DFT results

Crystal	Symmetry	System	Method	Remark	Result	measured
WV2S4Te2	P3m1	on the lattice of Ta2WS4Te2	rev-vdW-DF2	-	mean nearest-neighbour distance 2.521 Å; mean bond length between the V site and its 6 nearest neighbours 2.421 Å	-
La2Au6Al intermetallic	P-3m1	-	r²SCAN	-	volume per atom 21.7 Å³/atom	-
Pd2Cu2Sn intermetallic	C2/m	+1% biaxial strain in the (001) plane	PBEsol	-	reflectance R at λ = 589 nm 56.38 %; refractive index at a wavelength of 589 nm 1.789; imaginary refractive index (589 nm) 2.937; refractive index at a wavelength of 193 nm 1.573; imaginary refractive index (193 nm) 1.801	-
Ti2Zr2CN3	R3m	-	CHGNet 0.3.0 (machine-learned potential)	-	volume per atom 11.1 Å³/atom	-
BaBF5	Pmn21	-	HSE03	-	computed direct gap Eg,dir 9.581 eV	-
nickel silver tin antimonide (Ni3AgSn2Sb)	Cm	+3% biaxial strain in the (100) plane	HISS	-	computed energy band gap 0.00 eV	-
Sr2AgHgBi2 intermetallic	P3m1	-	HSE06	-	DOS near EF (about ±0.4 eV) 0.178 states/eV per atom	-
epsilon-bismuth trioxide	-	+1% uniaxial strain along [100]	WC	-	computed direct gap Eg,dir 2.252 eV	unstrained Bi2O3 (β, tetragonal, P-421c): band gap 2.58 eV
Ru3Ni2Cu intermetallic	P4mm	-2.25% biaxial strain in the (001) plane	WC	-	DOS near EF (about ±0.2 eV) 1.221 states/eV per atom	-
MnS2 (manganese disulphide)	R-3m	-	rev-vdW-DF2	-	formation energy -0.69 eV/atom	MnS2 (Pa-3): formation enthalpy -0.7735 eV/atom (298 K)
Ga2B2NP3	P3m1	-	PBEsol	-	DOS near EF (about ±0.2 eV) 0.177 states/eV per atom	-
TaSn2VTe7Se	Pm	at 2 GPa	HSE06+D3(BJ)	-	DOS near EF (about ±0.4 eV) 0.295 states/eV per atom	-
Pd4AuCuSn2	Pmmm	-3% biaxial strain in the (001) plane	LDA	-	volume per atom 15.2 Å³/atom	-
Cu2Pd5 intermetallic	C2/m	-	EAM (force field)	-	Hill-averaged shear modulus GH 47.84 GPa; Young's modulus (Voigt–Reuss–Hill average) 131.6 GPa; VRH Poisson's ratio 0.375; speed of sound (longitudinal, polycrystalline) 4.636 km/s; transverse sound velocity vt of the polycrystalline aggregate 2.072 km/s; θD from elastic constants 288.5 K	-
MnCo2Pt9 intermetallic	P4/mmm	-	PBEsol+DMFT	-	largest paramagnetic-state d-shell local moment at long times 4.034 μB; largest unscreened (instantaneous) d-shell local moment 4.134 μB	-
LaNiCoSn2 intermetallic	P4/nmm	-	LDA	doubtful: it includes the strain energy of another functional's geometry	formation energy -0.49 eV/atom	-
molybdenum tin selenide (Mo15Sn2Se19)	R-3c	-2% biaxial strain in the (0001) plane	r²SCAN	-	lowest zone-centre optic mode frequency (negative when imaginary) -28.61 1/cm	-
beryllium copper gallium selenide (BeCuGaSe3)	Cc	-1% biaxial strain in the (001) plane	r²SCAN	doubtful	harmonic mean of the directional hole effective masses 0.440 mₑ	-
ordered Si0.5Sn0.5	P63mc	-	GFN1-xTB (tight binding)	-	volume per atom 27.5 Å³/atom	-
CrIr2 intermetallic	I4/mmm	-	PBEsol	-	computed energy band gap 0.00 eV	-
ordered Sn0.25Ge0.75O2	C2/m	+2% uniaxial strain along [100], other dimensions held	GLLB-SC	-	electron effective mass 0.26 mₑ	-
Ge4SiC	P3m1	-	LDA	-	DOS near EF (about ±0.2 eV) 0.134 states/eV per atom	-
terbium platinum carbide (TbPtC2)	Amm2	+2% uniaxial strain along [100]	HSE06	-	DOS near EF (about ±0.2 eV) 0.193 states/eV per atom; DOS spin polarization near EF 14.25 %; maximum spin magnetic moment on a single atom 6.032 μB	-
magnesium cadmium zinc oxide (MgCdZn2O4)	R3m	-	MACE-MPA-0 (machine-learned potential)	-	Hill-averaged shear modulus GH 34.70 GPa; Young's modulus (Voigt–Reuss–Hill average) 93.92 GPa; C11 161.7 GPa; C12 76.16 GPa; C13 71.46 GPa; C33 201.5 GPa	-
ZrTa3Al2 intermetallic	Fmm2	-	PBEsol	-	volume per atom 17.6 Å³/atom	-
PdCu2Li2 intermetallic	R-3m	-	HSE03	-	volume per atom 12.8 Å³/atom	-
RbKSrCr2O8	R3m	+3% biaxial strain in the (0001) plane	DD-PBE0	-	computed energy band gap 6.19 eV	-
TaW2Ru intermetallic	Fm-3m	-	HSE06	-	DOS near EF (about ±0.2 eV) 0.598 states/eV per atom; average Fermi velocity 4.577 10⁵ m/s	-
tin lead titanium oxide (SnPbTi2O6)	Amm2	-	r²SCAN	-	ρ 6.794 g/cm^3; mean nearest-neighbour distance 1.954 Å; a-axis length 7.749 Å; lattice constant b 5.631 Å; c 5.799 Å; mean bond length between the Sn site and its 12 nearest neighbours 2.832 Å	-
barium cobalt sodium nitride (Ba2CoNaN)	P4/mmm	-	r²SCAN	-	volume per atom 25.2 Å³/atom	-
RuCoCuAl intermetallic	P4mm	-	r²SCAN	-	computed energy band gap 0.00 eV	-
Nb2Ni2Zn3 intermetallic	C2/m	+2% uniaxial strain along [010]	SevenNet-l3i5 (machine-learned potential)	-	strain-induced change in total energy 1.331 meV atom⁻¹; applied uniaxial stress (σ > 0 for tension) 1.565 GPa	-